First-principles data

Mg2SiO4 [Fddd], (001) surface, 8.1 Å film | rigid-ion Morse (force field) | surface energy γ: 1.41 J/m²
SrY2S3 [P-3m1, #164] | LDA | DOS near EF (about ±0.4 eV): 0.324 states/eV per atom
BaZnGa [Pnma, #62], neutral gallium vacancy, 24-atom cell, from the pure elements | r2SCAN | defect formation energy: 0.87 eV
CuPtBiS3 [P212121], (001) surface, 6.2 Å film | HSE06 | avg. NN distance rNN: 2.321 Å | geometric slab thickness excluding atomic radii: 4.341 Å | shortest interatomic distance d_min: 2.229 Å